Simulation summary

HISS gives a (010)-oriented surface of Pd13Rh2 [P-1, triclinic] (11.6 Å thick layer) a total magnetic moment per atom of 0.6 μB per atom.
DFT-r2SCAN predicts that a (11-20)-oriented surface of Br3CsNi [P63/mmc, hexagonal] (14.8 Å thick layer) has a total magnetic moment per atom of 0.4 μB per atom.
HSE12s predicts that a thin film exposing the (101) face of FePdPt4 (ca. 11 Å thick, outermost platinum exchanged for cobalt) has a total magnetic moment per atom of 1.2 μB per atom.
DFT-PBEsol gives a (11-20)-oriented surface of Fe2MnNi [P3m1, trigonal] (4.9 Å thick layer) (remark: doubtful) a total magnetic moment per atom of 1.6 μB per atom.
DFT-PBEsol gives a (11-20)-oriented surface of Co6FePd [P3m1, trigonal] (6.3 Å thick layer) a total magnetic moment per atom of 1.7 μB per atom.
DFT-HSE06 predicts that Nb5Co5RuPt [Imm2] has a total magnetic moment per atom of 0.7 μB per atom.
rVV10 gives a two-dimensional crystal of Br6Cu2Mo [R-3, rhombohedral] (1-layer) a total magnetic moment per atom of 0.2 μB per atom.
DFT-r2SCAN predicts that CoIr3Ru [C2/m, monoclinic] has a total magnetic moment per atom of 0.5 μB per atom.
rVV10 gives a two-dimensional crystal of MnPdTe2 [R3m, rhombohedral] (2L) a total magnetic moment per atom of 0.9 μB per atom.
vdW-DF2 gives Al3CoRh2 [P4/mmm, tetragonal] a total magnetic moment per atom of 0.0 μB per atom.
DFT-PBEsol predicts that a (010)-oriented surface of Fe4MnNi [Amm2, orthorhombic] (8.5 Å thick layer) has a total magnetic moment per atom of 2.1 μB per atom.
DFT-r2SCAN predicts that MnNiSTe [R3m, rhombohedral] has a total magnetic moment per atom of 0.9 μB per atom.